| Compound | Space group | Theory | Remark | max. atomic moment [μ_B] | μ_0M_s [T] | Energy of the lowest non-ferromagnetic order relative to the ferromagnetic state [meV per magnetic atom] |
|---|---|---|---|---|---|---|
| Cl32CuLi23Mn4 | C2/m, no. 12 | r2SCAN+U | the magnetic order is undecided | 4.48 | 0.00 | -1 |